Formula & Case & Theory & Remark & Result \\
\hline
(Ca, Hf)-codoped w-Al$_{0.67}$Sc$_{0.33}$N with Ca on 8.33% and Hf on 8.33% of cation sites & stress-free, one quasi-random Al24Sc16Hf4Ca4N48 cell, uniform polarization reversal through the layered hexagonal structure & HSE06 on r2SCAN+rVV10 geometries & - & computed band gap (at the transition state) 2.2 eV \\
aluminum and phosphorus co-doped HfO$_{2}$, monoclinic P21/c polymorph, 3.12% and 3.12% of cation sites respectively & stress-free, one quasi-random Hf30AlPO64 cell & HSE06 & not checked against measurements & computed band gap (counting any defect levels) 5.8 eV \\
polar orthorhombic (Pca21) Hf0.5Zr0.5O2 with Ca on 6.25% of the cation sites and compensating vacancies on 3.12% of the O sites & clamped to the polar phase's (001) plane at +2% biaxial strain, in its own lowest orientation, one quasi-random Hf15Zr15Ca2O62 cell & LDA & not checked against measurements & computed band gap (counting any defect levels) 3.5 eV \\
Hf$_{0.5}$Zr$_{0.5}$O$_{2}$:K (Pca2₁, 6.25% cation-site substitution, 4.69% of O sites vacant for charge balance) & stress-free, one quasi-random Hf15Zr15K2O61 cell & HSE06 on r2SCAN+rVV10 geometries & not checked against measurements; a more distorted form of the stress-free polar phase is lower & computed band gap (counting any defect levels) 5.0 eV \\
polar orthorhombic (Pca21) ZrO2 with Ba on 3.12% of the cation sites and Nb on 6.25% of the cation sites & stress-free, one quasi-random Zr29Nb2BaO64 cell, uniform polarization reversal through the tetragonal structure & HSE06 on r2SCAN+rVV10 geometries & - & computed band gap (at the transition state) 4.7 eV \\
bilayer CaBr$_{2}$ of CdI$_{2}$ type with parallel layers in AbC/AbC stacking & sites lettered from the bottom, anions in capitals & HSE06 on r2SCAN+rVV10 geometries & not checked against measurements & computed band gap 6.1 eV \\
sphalerite-type ZnO with Na and In occupying 25% and 25% of the cation sublattice, respectively & stress-free, one quasi-random Zn24Na12In12O48 cell & LDA & the same calculation in HSE06 missed its lab check; a structure has almost no gap, so the k-mesh may be too coarse & computed band gap (counting any defect levels) 0.0 eV \\
(Sr, Sn)-codoped w-GaN with Sr on 16.7% and Sn on 16.7% of cation sites & stress-free, one quasi-random Ga32Sr8Sn8N48 cell, uniform polarization reversal through the layered hexagonal structure & HSE06 on r2SCAN+rVV10 geometries & - & computed band gap (at the transition state) 1.3 eV \\
cation-codoped polar orthorhombic ZrO$_{2}$ containing Y (6.25% of cation sites) and Nb (6.25% of cation sites) & clamped to the polar phase's (001) plane at +2% biaxial strain, in its own lowest orientation, one quasi-random Zr28Y2Nb2O64 cell & PBEsol & not checked against measurements & computed band gap (counting any defect levels) 3.2 eV \\
AbbA/CaaC/AccA/CbbC-stacked 4-layer GaS & sites lettered from the bottom, anions in capitals & HSE06 on r2SCAN+rVV10 geometries & not checked against measurements & computed band gap 2.5 eV \\
Ga-substituted m-phase ZrO$_{2}$ (P21/c) with a Ga cation fraction of 6.25% and a compensating O-vacancy fraction of 1.56% & clamped to the polar phase's (001) plane at +2% biaxial strain, in its own lowest orientation, one quasi-random Zr30Ga2O63 cell & HSE06 on r2SCAN+rVV10 geometries & not checked against measurements & computed band gap (counting any defect levels) 5.3 eV \\
ZrO$_{2}$:Pr (Pca2₁, 6.25% cation-site substitution, 1.56% of O sites vacant for charge balance) & stress-free, one quasi-random Zr30Pr2O63 cell, uniform polarization reversal with oxygen crossing the cation planes, through Pbcm & HSE06 on r2SCAN+rVV10 geometries & 4f levels left out & computed band gap (at the transition state) 4.8 eV \\
Pr-substituted m-phase ZrO$_{2}$ (P21/c) with a Pr cation fraction of 12.5% and a compensating O-vacancy fraction of 3.12% & stress-free, one quasi-random Zr28Pr4O62 cell & HSE06 on r2SCAN+rVV10 geometries & not checked against measurements; 4f levels left out & computed band gap (counting any defect levels) 5.1 eV \\
t-phase HfO$_{2}$ (P42/nmc) doped with 12.5% La on the cation sublattice and charge-balanced by 3.12% O-site vacancies, the dopants filling neighbouring cation planes successively along the polar phase's a axis & stress-free, Hf28La4O62 cell & HSE06 & not checked against measurements; the tetragonal cell is distorted, and is tetragonal only on average & computed band gap (counting any defect levels) 5.9 eV \\
tetragonal (P42/nmc) Hf0.25Zr0.75O2 with Sc on 6.25% of the cation sites and compensating vacancies on 1.56% of the O sites & stress-free, one quasi-random Zr23Hf7Sc2O63 cell & HSE06 on r2SCAN+rVV10 geometries & not checked against measurements & computed band gap (counting any defect levels) 5.7 eV \\
cation-codoped polar orthorhombic Hf$_{0.5}$Zr$_{0.5}$O$_{2}$ containing Mg (6.25% of cation sites) and Nb (12.5% of cation sites) & stress-free, one quasi-random Hf13Zr13Nb4Mg2O64 cell, lowest unconstrained path found for polarization reversal in 32 formula units & HSE06 on r2SCAN+rVV10 geometries & - & computed band gap (at the transition state) 4.6 eV \\